Computed values

Hf2Se7TeZr2 (space group Cm, #8), +2% uniaxial strain along [001] by HSE12s => calculated Eg (direct) 0.361 eV
Br2KTl (space group R-3m, #166) by DFT (LDA) => formation energy from the elements -1.5 eV atom⁻¹
C4H10F4SnS2 (space group P21/c, #14) by r²SCAN+D3(BJ) => volume 10 Å³/atom
CuPd2Ta (space group P4/mmm, #123) by DFT (PBEsol) => formation energy from the elements -0.3 eV atom⁻¹
AlC3Cr2Ta2 (space group P63/mmc, #194) by DFT (PBEsol) => average DOS within approximately ±0.4 eV of the Fermi level 0.502 states/eV per atom, electron spin polarization in an energy window around EF 7.23 %, highest spin moment of any atom 0.796 μB
Al8PAs3Sb4 (space group C2) by MACE-MPA-0 (machine-learned potential) => Debye characteristic temperature from elastic data 315.8 K
O2Pb (space group I41/amd, #141) by DFT (LDA) (remark: doubtful: it includes the strain energy of another functional's geometry) => formation energy from the elements -1.1 eV atom⁻¹; vs experiment: O2Pb (rutile, P42/mnm): formation enthalpy = -277 kJ/mol, or -0.957 eV/atom (298 K)
C18H12IN3O3 (space group P-1) by r²SCAN+D3(BJ)-ATM => formation energy from the elements -0.1 eV atom⁻¹
Cu3O12Sn4Sr (space group Im-3, #204) by DFT (LDA) (remark: doubtful: it includes the strain energy of another functional's geometry) => formation energy from the elements -1.7 eV atom⁻¹
Pb7S6Te (space group R-3m, #166) by hybrid DFT (HSE06) => calculated band gap 0.9 eV
AgCu4Pt2 (space group R3m, #160) by DFT (LDA) => calculated band gap 0.0 eV
Sc2MnPt9 (space group I4/mmm) by DFT (PBEsol) (remark: not the ground state) => volume 15 Å³/atom
Ba2BiSbO6 (space group R-3), +1% biaxial strain in the (0001) plane by DFT (r2SCAN) => median photon energy of the optical transitions 7.463 eV, E_strain 2.013 meV/atom, average in-plane stress (σxx + σyy)/2 (tensile > 0) 2.242 GPa
Cr2Ir (space group Cmcm, #63) by DFT (r2SCAN) => average DOS within approximately ±0.2 eV of the Fermi level 1.145 states/eV per atom
Ag2Bi2S5Se (space group Cm, #8), at 3 GPa by OFR2 (remark: doubtful: the average over energy may be far from the value at the Fermi level itself, and can even change the other way) => average DOS within approximately ±0.2 eV of the Fermi level 0.467 states/eV per atom
InGa2 (space group I4/mmm), +1% biaxial strain in the (001) plane by r²SCAN+SOC (remark: doubtful: the k-mesh, or the interpolation on it, may be too coarse) => volume 21 Å³/atom
GeSe (space group P63/mmc) by DFT (r2SCAN) => unit cell dimension a 3.849 Å, c 7.051 Å, D_calc 5.567 g/cm^3, mean nearest-neighbour distance 2.836 Å, shortest Se nearest-neighbour distance 2.836 Å, maximum first-shell bond length around selenium 2.836 Å; vs experiment: GeSe (Pnma): density = 5.6 g/cm³
Ag2Si2Zn (space group C2/m, #12) by DFT (PBEsol) => formation energy from the elements 0.2 eV atom⁻¹
As2CuMg2O8 (space group P-1, #2) by PET-OMat-S (machine-learned potential) => lowest optical-branch frequency at the BZ center (negative for an imaginary mode) 110.4 1/cm
Na4Ta3NbO12 (space group Im-3m) by SevenNet-0 (machine-learned potential) => isotropic aggregate VP 7.329 km/s, transverse elastic wave velocity in the polycrystal 4.071 km/s, Debye characteristic temperature from elastic data 578.7 K
SrNb2O6 (space group Pbcn) by MACE-MPA-0 (machine-learned potential) => VRH shear modulus G 43.60 GPa, VRH Young's modulus 111.7 GPa, Voigt-Reuss-Hill Poisson ratio ν_VRH 0.281, isotropic aggregate VP 5.443 km/s, transverse elastic wave velocity in the polycrystal 3.004 km/s, Debye characteristic temperature from elastic data 412.5 K
PbB2SnO6 (space group R-3) by LAK => formation energy from the elements -2.3 eV atom⁻¹
La3MgRu (space group Pm-3m, #221), on the lattice of MgLa3Fe by hybrid DFT (HSE06) => calculated band gap 0.0 eV
Au3Mn (space group I4/mmm, #139) by optB86b-vdW (remark: not the ground state) => average DOS within approximately ±0.2 eV of the Fermi level 0.510 states/eV per atom, electron spin polarization in an energy window around EF -43.77 %, highest spin moment of any atom 3.974 μB